Simulation summary

1. WRhPd (space group Imm2): DFT (r2SCAN) volumetric mass density 14.93 g/cc, E_coh 5.96 eV/atom, DOS at EF 0.58 per eV per atom
2. BeNH (space group P4/nmm): r2SCAN+rVV10 volumetric mass density 1.88 g/cc, energy above the convex hull of competing phases -8 meV per atom, E_coh 4.58 eV/atom
3. ordered Hf0.75Ti0.25Ru (space group Im-3m): DFT (r2SCAN) volumetric mass density 12.59 g/cc, energy above the convex hull of competing phases 29 meV per atom, E_coh 6.95 eV/atom, DOS at EF 0.20 per eV per atom
4. Hf5Ir3B (space group P6_3/mcm): DFT-PBEsol volumetric mass density 16.20 g/cc, energy above the convex hull of competing phases 138 meV per atom, DOS at EF 0.95 per eV per atom
5. rucklidgeite (PbBi2Te4): r2SCAN+rVV10 volumetric mass density 7.78 g/cc, energy above the convex hull of competing phases -2 meV per atom, E_coh 2.94 eV/atom [experimental value: density 7.93 g/cm³ (trigonal, X-ray density)]
6. TlFeO3 (space group Pnma): r2SCAN+U volumetric mass density 8.94 g/cc, energy above the convex hull of competing phases 30 meV per atom
7. CaAl2O4 (space group P2_1/m): DFT (r2SCAN) volumetric mass density 3.49 g/cc, energy above the convex hull of competing phases 12 meV per atom, E_coh 6.26 eV/atom [experimental value: CaAl2O4 (P21/c): density 2.98 g/cm³ (printed as relative density)]
8. Ta2CP (space group P63/mmc): DFT (r2SCAN) volumetric mass density 12.48 g/cc, energy above the convex hull of competing phases 23 meV per atom, E_coh 7.56 eV/atom, DOS at EF 0.29 per eV per atom
9. Ba2C3 (space group C2/m): DFT (r2SCAN) volumetric mass density 4.96 g/cc, energy above the convex hull of competing phases 37 meV per atom, E_coh 5.48 eV/atom
10. Bi2InO5 (space group Pnma): DFT (r2SCAN) volumetric mass density 8.56 g/cc, energy above the convex hull of competing phases 97 meV per atom, E_coh 3.95 eV/atom, DOS at EF 0.18 per eV per atom
11. NiHfSi2O7 (space group C2): r2SCAN+U volumetric mass density 5.39 g/cc, energy above the convex hull of competing phases 55 meV per atom
12. Hf3SnO8 (space group Immm): DFT (r2SCAN) volumetric mass density 8.68 g/cc, energy above the convex hull of competing phases 46 meV per atom, E_coh 7.03 eV/atom
13. TiBeSi (space group P6_3/mmc): DFT (r2SCAN) volumetric mass density 3.74 g/cc, energy above the convex hull of competing phases 36 meV per atom, E_coh 4.94 eV/atom, DOS at EF 0.24 per eV per atom
14. HgSe (space group P4_2/mnm): r2SCAN+D4 volumetric mass density 7.55 g/cc, DOS at EF 0.006 per eV per atom [experimental value: HgSe (sphalerite, F-43m): density 8.25 g/cm³]
15. InN (space group P6_3mc): DFT (r2SCAN) volumetric mass density 6.85 g/cc, energy above the convex hull of competing phases 9 meV per atom, E_coh 3.68 eV/atom, DOS at EF 0.00 per eV per atom [experimental value: InN (wurtzite, P63mc): density 6.88 g/cm³ (300 K), cohesive energy 3.99 eV per atom]
16. LiBiO2 (space group Iba2): DFT (r2SCAN) volumetric mass density 6.87 g/cc, energy above the convex hull of competing phases 7 meV per atom, E_coh 3.98 eV/atom
17. NiPtRh2O6 (space group R3): r2SCAN+U volumetric mass density 8.73 g/cc, energy above the convex hull of competing phases 51 meV per atom
18. Nb2Mo3O14 (space group P2_1/m): r2SCAN+U volumetric mass density 4.36 g/cc, energy above the convex hull of competing phases 12 meV per atom
19. Li2ScMgSnSb (space group P3m1): hybrid DFT (HSE06) volumetric mass density 4.29 g/cc, energy above the convex hull of competing phases 50 meV per atom
20. NbGe (space group Cmcm): DFT (r2SCAN) volumetric mass density 8.22 g/cc, energy above the convex hull of competing phases 185 meV per atom, E_coh 5.43 eV/atom, DOS at EF 0.65 per eV per atom
21. LaPd3Au9 (space group C2/m): DFT (r2SCAN) volumetric mass density 15.30 g/cc, energy above the convex hull of competing phases 19 meV per atom, E_coh 3.95 eV/atom, DOS at EF 0.30 per eV per atom
22. Sc4Ge2O4Te (space group I4/mmm): DFT (r2SCAN) volumetric mass density 4.91 g/cc, energy above the convex hull of competing phases 70 meV per atom, E_coh 6.00 eV/atom, DOS at EF 0.10 per eV per atom
23. Mg3Ta3Nb3O11 (space group P3m1): DFT (r2SCAN) volumetric mass density 7.52 g/cc, energy above the convex hull of competing phases 0 meV per atom, E_coh 6.66 eV/atom
24. Li2Ca6Sc4O11 (space group R3m): DFT (r2SCAN) volumetric mass density 3.38 g/cc, energy above the convex hull of competing phases 106 meV per atom, E_coh 5.73 eV/atom, DOS at EF 0.25 per eV per atom
25. BaPb4Se5 (space group I4/m): r2SCAN+rVV10 volumetric mass density 7.44 g/cc, energy above the convex hull of competing phases 12 meV per atom, E_coh 3.82 eV/atom
26. Ca3Sc2S5 (space group P6_3/mmc): r2SCAN+rVV10 volumetric mass density 2.99 g/cc, energy above the convex hull of competing phases 55 meV per atom, E_coh 5.34 eV/atom, DOS at EF 0.19 per eV per atom
27. GeNS (space group Pbcn): DFT (r2SCAN) volumetric mass density 3.94 g/cc, energy above the convex hull of competing phases 176 meV per atom, E_coh 3.96 eV/atom
28. Ti3Ta4W12Ru4Os4Sn3 (space group Cmmm): DFT (r2SCAN) volumetric mass density 16.04 g/cc, energy above the convex hull of competing phases 41 meV per atom, E_coh 7.25 eV/atom, DOS at EF 0.23 per eV per atom
29. AgNbS2 (space group R3m): r2SCAN+rVV10 volumetric mass density 5.95 g/cc, energy above the convex hull of competing phases 12 meV per atom, E_coh 4.94 eV/atom, DOS at EF 0.07 per eV per atom
30. Cu3MoO6 (space group Pa-3): DFT (r2SCAN) volumetric mass density 5.47 g/cc, energy above the convex hull of competing phases 23 meV per atom, E_coh 4.71 eV/atom
31. PtSnTe (space group Pca2_1): r2SCAN+rVV10 volumetric mass density 10.59 g/cc, energy above the convex hull of competing phases -100 meV per atom, E_coh 4.61 eV/atom
32. YZr2Pt2AuSb4 (space group I-42d): DFT (r2SCAN) volumetric mass density 10.13 g/cc, energy above the convex hull of competing phases 106 meV per atom, E_coh 4.90 eV/atom